DFT results

[r²SCAN] YMgCu4(100) surface (space group F-43m): E_surf = 1.46 J/m2